crystal  case  theory  remark  QTAIM charge of the attacked Al center [e]  net Bader charge on the departing O [e]  AIM charge on the nitrogen atom from the reactant molecule [e]  Bader charge of the transferred hydrogen [e]
amorphous Al2SiO5  reaction Al-O + NH3 → Al-NH2 + H-O of one molecule with one Al-O bond, at one 1.8 Å bond picked as typical, with the attacked Al bonded to 4 O, and the leaving O to 1 Si and 2 Al at angles of 92° and 138° to the bond, at the transition state  r²SCAN+rVV10  a learned potential made the glass; other bonds change too  2.48  -1.48  -1.65  0.59